Within DFT-PBEsol, TaW$_3$C$_2$N$_2$ [Pmm2] ((001) plane strained biaxially by +2%) is found to have a DOS within ~0.2 eV of E$_F$ of 0.223 states/eV per atom, a total energy per atom referenced to zero strain of 22.36 meV atom⁻¹ and an average in-plane stress (tensile positive) of 16.94 GPa.

Within revPBE, ordered Zr$_{0.5}$Hf$_{0.5}$Si [Pmmn] is found to have a DOS within ~0.2 eV of E$_F$ of 0.417 states/eV per atom.

RuNi [R$\bar{3}$m] ((0001) plane strained biaxially by -1.6%) was studied in PW91, where its DOS within ~0.2 eV of E$_F$ equals 1.386 states/eV per atom, its ⟨v$_F$⟩ equals 3.506 10⁵ m/s, its total energy per atom referenced to zero strain equals 12.59 meV atom⁻¹ and its average in-plane stress (tensile positive) equals -10.23 GPa.

Ta$_3$V$_3$GaGe [R3] ((10$\bar{1}$0) plane strained biaxially by +0.75%) was studied in DFT-PBEsol, where its DOS within ~0.2 eV of E$_F$ equals 1.520 states/eV per atom, its total energy per atom referenced to zero strain equals 0.627 meV atom⁻¹ and its average in-plane stress (tensile positive) equals 0.981 GPa.

Pd$_3$Ni$_3$GeSi$_2$ [P$\bar{6}$] was studied in DFT-r2SCAN, where its DOS within ~0.2 eV of E$_F$ equals 0.249 states/eV per atom.

Within LDA (VWN), MnNi$_4$ [R$\bar{3}$m] is found to have a DOS within ~0.2 eV of E$_F$ of 1.742 states/eV per atom, a spin polarization around the Fermi energy of -34.25 % and a largest single-site spin moment (m$_{max}$) of 0.463 Bohr magnetons. Experiment gives Ni0.8Mn0.2 (alloy) an ordered moment of 0.98 μB (for Mn, 96 K, in 20 kOe field, neutron diffuse scattering).

IrCu$_2$Al$_3$ [P4/mmm] was studied in SCAN, where its DOS within ~0.2 eV of E$_F$ equals 0.309 states/eV per atom.

Within DFT-PBEsol, a free-standing 2D crystal of HfNbMoS$_6$ is found to have a DOS within ~0.2 eV of E$_F$ of 0.556 states/eV per atom.

GeVCSn [P3m1] was studied in DFT-PBEsol (remark: not the ground state), where its DOS within ~0.2 eV of E$_F$ equals 0.632 states/eV per atom, its ⟨v$_F$⟩ equals 2.863 10⁵ m/s, its spin polarization around the Fermi energy equals -14.31 % and its largest single-site spin moment (m$_{max}$) equals 1.028 Bohr magnetons.

SnSi$_4$C$_3$Ge$_2$ [P3m1] was studied in DFT-r2SCAN, where its DOS within ~0.2 eV of E$_F$ equals 0.169 states/eV per atom.

ZrTe [P-6m2] (+0.75% biaxial strain in the (0001) plane) was studied in DFT (LDA) (remark: doubtful), where its DOS within ~0.2 eV of E$_F$ equals 0.158 states/eV per atom.

TiCrN2 [P3m1] was studied in DFT-PBE, where its DOS within ~0.2 eV of E$_F$ equals 0.670 states/eV per atom, its ⟨v$_F$⟩ equals 3.309 10⁵ m/s, its spin polarization around the Fermi energy equals -17.45 % and its largest single-site spin moment (m$_{max}$) equals 2.001 Bohr magnetons.